Computed values

We ran GGA-PBEsol on the copper gallium oxide CuGaO₂ [P6₃/mmc] (cell parameters taken from CuInO₂) and found that its average nearest-neighbor distance is 1.964 Å and its mean distance between the gallium site and the 6 closest atoms is 2.149 Å.
When the Pd-Pt compound PdPt [P4/mmm] (cell parameters taken from NiPt) is calculated with GGA-PBEsol, the average nearest-neighbor distance is 2.604 Å and the mean distance between the palladium site and the 12 closest atoms is 2.629 Å.
We ran DFT-LDA on Sb₇GaAs₈ [Pm] (cell parameters taken from In₇GaAs₈) and found that its average nearest-neighbor distance is 2.652 Å and its mean distance between the antimony site and the 4 closest atoms is 2.842 Å.
When C14 Fe₂Sc [P6₃/mmc] (-3% equibiaxial strain in (10-10), other strain components zero) is calculated with GGA-PBEsol, the average nearest-neighbor distance is 2.470 Å, the minimum first-shell distance around Fe is 2.300 Å and the largest Fe–ligand distance in the first coordination shell is 2.429 Å.
When cubic double perovskite MoNiSr₂O₆ (applied [001]–[110] shear of +4.5%) is calculated with GGA-PBEsol, the average nearest-neighbor distance is 2.081 Å, the minimum first-shell distance around Ni is 1.997 Å and the largest Ni–ligand distance in the first coordination shell is 1.998 Å.
We ran GGA-PBE on ordered PtGe₀.₂₅Si₀.₇₅ [Pm] (cell parameters taken from Ni₄GeSi₃) and found that its average nearest-neighbor distance is 2.347 Å and its mean distance between the platinum site and the 10 closest atoms is 2.519 Å.
When Ti4Nb2CN5 [P-3m1] (on the lattice of Hf4Nb2CN5) is calculated with r2SCAN meta-GGA, the average nearest-neighbor distance is 2.224 Å and the mean distance between the titanium site and the 6 closest atoms is 2.251 Å.
We ran GGA-PBEsol on the lead hafnium titanium oxide Pb₂HfTiO₆ [Pmm2] (+2% [010] uniaxial strain, lateral dimensions fixed) and found that its average nearest-neighbor distance is 2.049 Å, its minimum first-shell distance around Ti is 1.768 Å and its largest Ti–ligand distance in the first coordination shell is 2.035 Å.
We ran PBE+D3(BJ) on the hafnium platinum sulfide HfPtS₄ [P2/m] (-4.5% [001] uniaxial strain, lateral dimensions fixed) and found that its average nearest-neighbor distance is 2.432 Å, its minimum first-shell distance around Pt is 2.412 Å and its largest Pt–ligand distance in the first coordination shell is 2.432 Å.
We ran GGA-PBEsol on a sheet of C (under an in-plane biaxial strain of +0.8%) and found that its average nearest-neighbor distance is 1.433 Å, its geometric thickness (center to center of the outermost atoms) is 0.000 Å, its minimum first-shell distance around C is 1.433 Å and its largest C–ligand distance in the first coordination shell is 1.433 Å.
We ran GGA-PBEsol on TiNa₄P₂O₉ [Cmme] (applied [010]–[100] shear of +4.5%) and found that its average nearest-neighbor distance is 1.772 Å, its minimum first-shell distance around P is 1.524 Å and its largest P–ligand distance in the first coordination shell is 1.581 Å.
When Y2PtPdBi2 [R3m] (+2.25% shear strain between [11-20] and [1-100]) is calculated with GGA-PBEsol, the average nearest-neighbor distance is 2.854 Å, the minimum first-shell distance around Y is 2.850 Å and the largest Y–ligand distance in the first coordination shell is 2.896 Å.
We ran GGA-PBE on ordered InTe₀.₅S₀.₅ [Ima2] (applied [100]–[010] shear of +4.5%) and found that its average nearest-neighbor distance is 2.826 Å, its minimum first-shell distance around Te is 2.838 Å and its largest Te–ligand distance in the first coordination shell is 2.843 Å.
When ordered Ti₀.₅Zr₀.₅O₂ [Pmmn] (cell parameters taken from HfZrO₄) is calculated with DFT-LDA, the average nearest-neighbor distance is 2.000 Å and the mean distance between the titanium site and the 8 closest atoms is 2.175 Å.
We ran GGA-PBE on Pd₂Pt₂GeSi₃ [Pm] (cell parameters taken from Pt₂Ni₂GeSi₃) and found that its average nearest-neighbor distance is 2.408 Å and its mean distance between the palladium site and the 10 closest atoms is 2.614 Å.
When ordered Al₀.₅In₁.₅O₃ [R3] (cell parameters taken from Ti₃AlO₆) is calculated with GGA-PBEsol, the average nearest-neighbor distance is 1.879 Å and the mean distance between the indium site and the 6 closest atoms is 2.088 Å.
We ran GGA-PBE on the cobalt aluminum silicide Co₄Al₃Si [R3] (+1.6% equibiaxial strain in (0001), other strain components zero) and found that its average nearest-neighbor distance is 2.359 Å, its minimum first-shell distance around Al is 2.412 Å and its largest Al–ligand distance in the first coordination shell is 2.890 Å.
We ran PBE+D3(BJ) on Ga₃InSe₂S₂ [P3m1] (+2% [11-20] uniaxial strain, lateral dimensions fixed) and found that its average nearest-neighbor distance is 2.468 Å, its minimum first-shell distance around In is 2.603 Å and its largest In–ligand distance in the first coordination shell is 2.618 Å.
When Ti4Co5Ni [P4/mmm] (+1% biaxial strain in the (110) plane, other dimensions held) is calculated with GGA-PBEsol, the average nearest-neighbor distance is 2.491 Å, the minimum first-shell distance around Co is 2.451 Å and the largest Co–ligand distance in the first coordination shell is 2.997 Å.
We ran GGA-PBE on the zirconium niobium nitride ZrNbN₂ [P3m1] (applied [11-20]–[1-100] shear of +4.5%) and found that its average nearest-neighbor distance is 2.213 Å, its minimum first-shell distance around Nb is 2.185 Å and its largest Nb–ligand distance in the first coordination shell is 2.271 Å.
We ran DFT-LDA on a sheet of PdTaVS6 and found that its average nearest-neighbor distance is 2.363 Å, its geometric thickness (center to center of the outermost atoms) is 2.859 Å, its unit cell dimension a is 5.737 Å and its mean distance between the palladium site and the 6 closest atoms is 2.385 Å.
When the W-Mo-Pt-Al compound WMoPt₃Al₇ [P312] (-4.5% equibiaxial strain in (11-20), other strain components zero) is calculated with r2SCAN meta-GGA, the average nearest-neighbor distance is 2.577 Å, the minimum first-shell distance around Al is 2.568 Å and the largest Al–ligand distance in the first coordination shell is 2.875 Å.
When SnGe7SSe7 [Pm] (+1.5% uniaxial strain along [001], other dimensions held) is calculated with rVV10, the average nearest-neighbor distance is 2.611 Å, the minimum first-shell distance around Se is 2.608 Å and the largest Se–ligand distance in the first coordination shell is 2.842 Å.
When the tantalum niobium vanadium nitride TaNbVN₃ [Pm] (+2.4% equibiaxial strain in (100), other strain components zero) is calculated with r2SCAN meta-GGA, the average nearest-neighbor distance is 2.187 Å, the minimum first-shell distance around Nb is 2.176 Å and the largest Nb–ligand distance in the first coordination shell is 2.260 Å.